Task: estimate the PBE with harmonic transition-state theory and trapping result for H dissolved in W with a vacancy fraction of 25 ppm under −1 GPa at T = 500 °C (remark: positive pressure is hydrostatic tension).
Answer: log10 of the permeability in mol/(m s Pa^½) -15.02

Q: What does PBE with harmonic transition-state theory and trapping give for H in Al with 10000 ppm Sc at 105 °C?
A: The log10 of the permeability in mol/(m s Pa^½) is -18.56.